1. low-density amorphous structure of InGaZnO4 at 5.24 grams per cubic centimetre, Zn atom (bonded to 4 O; 3.74 Å from the defect) at an O vacancy (charge 0; the missing O was bonded to 1 In, 2 Ga and 1 Zn; nearest metals Zn at 1.7 Å, Ga at 1.8 Å, Ga at 1.9 Å, In at 2.5 Å and Zn at 3.7 Å): LAK on r²SCAN geometries (remark: such values missed their lab check; a learned potential made the glass) ⁶⁷Zn quadrupole coupling constant (C_Q) 23.2 MHz